At the r²SCAN with semicore states level, an O atom (bonded to 2 Ga at 1.83 to 1.86 Å) in amorphous Ga-Zn oxide (Ga:Zn = 2:1) (defect-free, quenched sample 6) (remark: such values missed their lab check; a learned potential made the glass) shows a ¹⁷O NMR quadrupolar coupling parameter C_Q of -3.79 MHz.
According to r²SCAN, an O atom (bonded to 3 In and 1 Zn; to 3 In without the defect; 3.33 Å from the defect) at interstitial H (charge -1; as H on metal; nearest metals Zn at 1.6 Å, Ga at 1.7 Å, Ga at 3.2 Å, Ga at 3.5 Å and Zn at 3.6 Å) in amorphous In-Ga-Zn oxide (In:Ga:Zn = 2:3:1) (remark: such values missed their lab check; a learned potential made the glass; usually not the lowest form at this charge) has a ¹⁷O NMR quadrupolar coupling parameter C_Q of 1.48 MHz and an electric field gradient asymmetry parameter of 0.60.
At the LAK on r²SCAN geometries level, an O atom (bonded to 3 Ga; 2.84 Å from the defect) at an O vacancy holding one H (charge +1; as H on metal; the missing O was bonded to 1 Ga and 3 Zn; nearest metals Ga at 1.8 Å, Zn at 2.0 Å, Zn at 2.3 Å, Zn at 2.8 Å and Ga at 3.4 Å) in In-Ga-Zn oxide (amorphous, 1:3:6 metal atomic ratio) (remark: such values missed their lab check; a learned potential made the glass) shows a ¹⁷O NMR quadrupolar coupling parameter C_Q of 4.08 MHz.
According to LAK on r²SCAN geometries, an O atom (bonded to 1 In and 2 Ga at 1.86 to 2.19 Å) in In-Ga-Zn oxide (amorphous, 1:2:1 metal atomic ratio) (pristine, quenched model 8) (remark: such values missed their lab check; a learned potential made the glass) has a ¹⁷O NMR quadrupolar coupling parameter C_Q of 4.85 MHz.
At the LAK on r²SCAN geometries level, an O atom (bonded to 3 In and 1 Zn; 3.63 Å from the defect) at an O vacancy (charge 0; the missing O was bonded to 2 In and 2 Zn; nearest metals In at 1.6 Å, Zn at 1.9 Å, In at 2.2 Å, Zn at 2.7 Å and In at 3.8 Å) in amorphous oxide of In and Zn in the atomic ratio 5:1 (remark: such values missed their lab check; a learned potential made the glass; it may ionize in a larger cell) shows a ¹⁷O NMR quadrupolar coupling parameter C_Q of 1.47 MHz.
According to r²SCAN with semicore states, an O atom (bonded to 2 In and 1 Ga at 1.80 to 2.11 Å) in amorphous oxide of In and Ga in the atomic ratio 1:2 (pristine, quenched model 8) (remark: such values missed their lab check; a learned potential made the glass) has a ¹⁷O NMR quadrupolar coupling parameter C_Q of 6.09 MHz.
According to HSE06 on r²SCAN geometries, an O atom (bonded to 2 In and 2 Zn; 3.86 Å from the defect) at an O vacancy (charge +2; the missing O was bonded to 1 In and 3 Zn; nearest metals Zn at 2.1 Å, Zn at 2.1 Å, In at 2.5 Å, Zn at 2.8 Å and In at 3.3 Å) in amorphous oxide of In and Zn in the atomic ratio 1:3 (remark: such values missed their lab check; a learned potential made the glass) has a ¹⁷O NMR quadrupolar coupling parameter C_Q of 0.87 MHz.
At the HSE06 on r²SCAN geometries level, an O atom (neighbours Ga at 1.90 Å (which has 4 O), In at 2.08 Å (5 O), In at 2.19 Å (6 O); 2.47 Å from the defect) at interstitial H (charge -1; as H on metal; nearest metals Zn at 1.6 Å, Ga at 1.8 Å, In at 3.1 Å, In at 3.3 Å and In at 3.3 Å) in In-Ga-Zn oxide (amorphous, 3:1:1 metal atomic ratio) (remark: such values missed their lab check; a learned potential made the glass; usually not the lowest form at this charge) shows a ¹⁷O NMR quadrupolar coupling parameter C_Q of 5.23 MHz and an electric field gradient asymmetry parameter of 0.51.
According to LAK on r²SCAN geometries, an O atom (bonded to 4 In; 2.71 Å from the defect) at an O vacancy (charge +2; the missing O was bonded to 3 In; nearest metals In at 2.4 Å, In at 2.5 Å, Zn at 2.8 Å, In at 3.2 Å and In at 3.4 Å) in amorphous In-Zn oxide (In:Zn = 2:1) (remark: such values missed their lab check; a learned potential made the glass) has a ¹⁷O NMR quadrupolar coupling parameter C_Q of 1.83 MHz.
At the HSE06 on r²SCAN geometries level, an O atom (bonded to 3 In; to 4 In without the defect; 3.22 Å from the defect) at an O vacancy holding two H (charge +2; as one H on metal and a hydroxyl; the missing O was bonded to 1 In, 2 Ga and 1 Zn; nearest metals Ga at 1.7 Å, Zn at 2.0 Å, In at 2.2 Å, Ga at 2.9 Å and In at 3.8 Å) in In-Ga-Zn oxide (amorphous, 2:1:1 metal atomic ratio) (remark: such values missed their lab check; a learned potential made the glass) shows a ¹⁷O NMR quadrupolar coupling parameter C_Q of 2.46 MHz.
According to HSE06 on r²SCAN geometries, an O atom (bonded to 2 In and 2 Zn; 2.70 Å from the defect) at interstitial H (charge -1; as H on metal; nearest metals In at 1.8 Å, In at 1.9 Å, Zn at 2.7 Å, Zn at 3.4 Å and In at 3.4 Å) in In-Ga-Zn oxide (amorphous, 5:1:3 metal atomic ratio) (remark: such values missed their lab check; a learned potential made the glass; usually not the lowest form at this charge; includes a lasting rearrangement of the glass) has a ¹⁷O NMR quadrupolar coupling parameter C_Q of 2.93 MHz.
According to LAK on r²SCAN geometries, an O atom (bonded to 4 Zn; 3.81 Å from the defect) at an O vacancy with one H 2.3 Å away (charge -1; as H on metal; the missing O was bonded to 2 Ga and 1 Zn; the metals nearest to the vacant site are Ga at 1.6 Å, Ga at 1.8 Å, Zn at 2.5 Å, Zn at 2.9 Å and Zn at 3.3 Å) in amorphous oxide of Ga and Zn in the atomic ratio 1:5 (remark: such values missed their lab check; a learned potential made the glass; metals trap two of the electrons, and in HSE06 such forms are almost never as stable as charge +1) has a ¹⁷O NMR quadrupolar coupling parameter C_Q of -1.68 MHz.
According to r²SCAN with semicore states, an O atom (bonded to 2 Ga and 2 Zn at 1.89 to 2.14 Å) in amorphous oxide of Ga and Zn in the atomic ratio 1:1 (pristine, quenched model 7) (remark: such values missed their lab check; a learned potential made the glass) has a ¹⁷O NMR quadrupolar coupling parameter C_Q of -3.37 MHz.
According to LAK on r²SCAN geometries, an O atom (bonded to 4 In at 2.12 to 2.27 Å) in amorphous In2O3 (a-In2O3) (pristine, quenched model 5) (remark: such values missed their lab check; a learned potential made the glass) has a ¹⁷O NMR quadrupolar coupling parameter C_Q of -1.33 MHz.
According to LAK on r²SCAN geometries, an O atom (bonded to 4 Zn; 3.18 Å from the defect) at an O vacancy holding one H (charge -1; as H on metal; the missing O was bonded to 2 In and 1 Ga; nearest metals In at 1.9 Å, Ga at 1.9 Å, In at 2.4 Å, Zn at 2.6 Å and Zn at 3.3 Å) in In-Ga-Zn oxide (amorphous, 2:1:3 metal atomic ratio) (remark: such values missed their lab check; a learned potential made the glass; it may ionize in a larger cell; metals trap two of the electrons, and in HSE06 such forms are almost never as stable as charge +1) has a ¹⁷O NMR quadrupolar coupling parameter C_Q of -2.81 MHz.
At the r²SCAN level, an O atom (bonded to 1 In and 2 Ga; 3.65 Å from the defect) at interstitial H (charge -1; as H on metal; nearest metals Ga at 1.5 Å, In at 2.2 Å, Ga at 2.7 Å, Ga at 3.1 Å and Ga at 3.2 Å) in amorphous In-Ga oxide (In:Ga = 1:5) (remark: such values missed their lab check; a learned potential made the glass; usually not the lowest form at this charge) shows a ¹⁷O NMR quadrupolar coupling parameter C_Q of 5.18 MHz and an electric field gradient asymmetry parameter of 0.78.